Calculated properties

MACE-MPA-0 (machine-learned potential) gives Y4BiTe3 (100) (space group I4/mmm) (9.2 Å slab) an E_surf of 0.33 J m-2.

r2SCAN meta-GGA gives Ge9C (010) (space group Cm) (7.7 Å slab) an average nearest-neighbor distance of 2.247 angstrom, a height difference between the highest and lowest nuclei in the film of 6.875 angstrom and a minimum atomic pair distance r_min of 1.882 angstrom.

DFT (PBEsol) predicts that InSnBi (100) (space group I4mm) (9.0 Å slab) (remark: doubtful) has a DOS within ~0.2 eV of EF of 0.503 states/eV per atom.

r2SCAN+D3(BJ)-ATM gives Sr2Zn4InAl3 (space group P-4m2) a DOS within ~0.4 eV of EF of 0.352 states/eV per atom.

r2SCAN meta-GGA gives Al2InGaN4 (space group Cm) a calculated bandgap energy of 1.90 eV.

SG4 gives Cu substituting for W in D019 WIr3 (space group P63/mmc) (1 in 6) (remark: doubtful: it includes the strain energy of another functional's geometry) a substitution energy of 1.62 eV.

DFT (PBEsol) gives HfZr4C4 (space group I4/m) an enthalpy of formation of -0.88 eV per atom.

r2SCAN+D3(BJ) gives a two-dimensional crystal of ordered MoS0.6Se1.4 (space group Cm) (number of layers: 1) a cleavage energy of 0.45 J m-2.

HSE06 hybrid DFT gives Li substituting for Ga in chalcopyrite CuGaTe2 (space group I-42d) (1 in 8) (remark: doubtful: it includes the strain energy of another functional's geometry) a substitution energy of 0.54 eV.

r2SCAN+SOC gives Br_Te in kotulskite (palladium monotelluride) (space group P63/mmc) (on 1 of 24 sublattice sites) (remark: doubtful) a DOS within ~0.4 eV of EF of 0.450 states/eV per atom.

HSE06 hybrid DFT gives Mn2CrGeS6 (space group R3) a DOS within ~0.4 eV of EF of 0.172 states/eV per atom, a spin polarisation of the electronic states near the Fermi level of 48.90 % and a maximum spin magnetic moment on a single atom of 3.825 μ_B.

MS0 predicts that neutral V_Sc in ordered ScTe0.5Se0.5 (space group P-6m2) (vs. pure elements, 36 atoms/cell) (remark: doubtful: it includes the strain energy of another functional's geometry) has a defect formation energy of 0.25 eV.

vdW-DF3-opt2 gives Cd2Hg2Mg5ZnSe10 (space group Pm) a calculated bandgap energy of 0.52 eV.

HISS gives Co (space group Fm-3m) a magnetic moment of 1.76 μB/atom. Experiment gives it a saturation moment per atom of 1.7 μB (fcc, bulk phase value).

PET-OMat-S+D3(BJ) (machine-learned potential) gives Ge6As4SbP (space group Cm) a bulk modulus B of 37 GPa.

r2SCAN meta-GGA predicts that LaYBi (100) (space group I4/mmm) (8.9 Å slab) has a work function Φ of 3.08 eV.

HSE06 hybrid DFT gives neutral V_Al in ordered CaGa0.5Al0.5 (space group Cmcm) (supercell size: 32 atoms) a DOS within ~0.4 eV of EF of 0.463 states/eV per atom.

r2SCAN meta-GGA predicts that Hf_Ti (site 3 of 3) in Ti5RhPd4 (space group P4/mmm) (on 1 of 20 sublattice sites) has a substitution energy of 0.08 eV.

PET-OMat-S (machine-learned potential) predicts that Hf2PdSi2 (space group C2/m) has a Voigt–Reuss–Hill shear modulus of 70.21 GPa, an isotropic Young's modulus in the Voigt–Reuss–Hill (VRH) scheme of 183.7 GPa, a VRH Poisson's ratio of 0.308, a longitudinal acoustic velocity (polycrystalline average) of 4.959 km s⁻¹, a transverse wave speed cT in a polycrystalline solid of 2.611 km s⁻¹ and a Debye temperature ΘD from the average sound velocity of 339.7 K.

LAK predicts that lithium aluminate (110) (space group I41/amd) (6.9 Å slab) has a calculated bandgap energy of 4.02 eV.

rVV10 gives Mg3RhAg2 (110) (space group P4/mmm) (11.2 Å slab) a work function Φ of 4.21 eV.

HISS predicts that Ca3Ga2Ge4 (space group C2/m) has a calculated bandgap energy of 0.00 eV.

optB88-vdW gives neutral Te_Sb (site 1 of 2) in Ba8Sb5Te (space group I-4) (vs. pure elements, 28 atoms/cell) (remark: doubtful: it includes the strain energy of another functional's geometry) a defect formation energy of -1.76 eV.

r2SCAN+D3(BJ) predicts that InGaTeS (space group Pm) has a mean interatomic distance between gallium and its 4 nearest neighbouring atoms of 2.535 angstrom and a mean interatomic distance between indium and its 4 nearest neighbouring atoms of 2.671 angstrom.